Simulation summary

| formula | symmetry | system | theory | largest wavenumber from the one-atom partial Hessian (rest of the lattice frozen) [cm⁻¹] | ν̃_E (intermediate-stiffness axis, all other atoms fixed) [cm⁻¹] | lowest vibrational wavenumber from the single-atom partial Hessian (all other atoms frozen) [cm⁻¹] |
|---|---|---|---|---|---|---|
| α-Al2O3 | R-3c, rhombohedral | C_Al-F_O, charge +2, C1 symmetry, atom: the defect's F, with 3 Al as neighbours | r²SCAN | 470 | 367 | 307 |